Compound; Symmetry; Method; Remark; Lowest ω_opt(Γ) (< 0 if imaginary) [1/cm]
Ta-W-Cu compound Ta₅W₄Cu; P4/mmm; PET-OMAD-S (machine-learned potential); -; 41.54
Nb-Co compound Nb₂Co₇; C2/m; r²SCAN; doubtful; 104.7
Ti-Pd compound Ti₅Pd; P4/mmm; GGA-PBEsol; -; 89.29
Ti4CoPd; P4/mmm; MACE-MPA-0 (machine-learned potential); doubtful: it relaxed to a cell whose proportions differ from the given one's by over 8%; 94.45
Ru3RhAl4; P4/mmm; GGA-PBEsol; -; 102.0
yttrium copper oxide Y₃CuO₆; P1̄; SevenNet-l3i5 (machine-learned potential); -; 102.9
CaNiGa4; Pmma; PET-OMat-S (machine-learned potential); -; 58.52
HgZnSe2; I-42d; GGA-PBEsol; -; 30.07
RhSbSe₄; C2/m; PET-MAD-S 1.6+D3(BJ) (machine-learned potential); -; 86.64
strontium gold phosphide SrAuP; I4₁md; MACE-MPA-0 (machine-learned potential); -; 49.83
Au₂Bi₂Ge; P1̄; SevenNet-l3i5 (machine-learned potential); -; 13.24
gadolinium palladium silicide GdPd₂Si; Pnma; r²SCAN; -; 49.54
Fe-Pd-Cu compound FePd₅Cu₆; Immm; GGA-PBEsol; -; 87.29
lithium calcium silver arsenide Li₂CaAg₂As₂; R3̄m; GGA-PBEsol; -; 60.42
La-Zr-Ga compound LaZr₂Ga₂; I4/mmm; MACE-MPA-0 (machine-learned potential); -; -38.16
ordered In₀.₂Al₀.₈Sb; I4̄m2; PET-MAD-S 1.6 (machine-learned potential); -; 40.70
Mg-Y-In compound Mg₂Y₃In; P3̄m1; GGA-PBEsol; -; 74.72
titanium tin oxide Ti₆Sn₂O; P3̄m1; SevenNet-l3i5 (machine-learned potential); -; 92.70
magnesium lutetium aluminum oxide MgLuAlO₄; R3m; SevenNet-l3i5 (machine-learned potential); -; 114.4
Mg-Sc-Ni compound MgScNi; P6̄2m; GGA-PBEsol; -; 100.2
Nb-V compound Nb₃V₅; Cmmm; GGA-PBEsol; -; 24.26
Y-Sc compound Y₃Sc₂; R3̄m; PET-OMat-S (machine-learned potential); -; 43.51
Co4PtAl5; P4/mmm; GGA-PBEsol; -; 63.00
Y-Ru-Cu-Zn compound Y₄RuCu₂Zn; R3̄m; GGA-PBEsol; -; 77.52
copper germanide Cu₅Ge; Cmmm; GGA-PBEsol; -; 130.8
Ti-W-Cu compound Ti₂WCu; P4/mmm; PET-OMAD-S (machine-learned potential); -; 140.3
gold bismuth antimonide AuBi₂Sb; R3̄m; GGA-PBEsol; -; 70.41
LaRhP; P63/mmc; PET-OMat-S (machine-learned potential); -; -65.90
magnesium lanthanum rhodium germanide MgLaRhGe₂; I4̄m2; GGA-PBEsol; -; 103.4
Pt-Au-Ag compound Pt₂AuAg₈; C2/m; EAM (force field); -; 60.58
GePb₄Se₅; I4; SevenNet-0 (machine-learned potential); -; -34.62
V-Co compound V₁₁Co; Immm; MEAM (force field); -; 112.7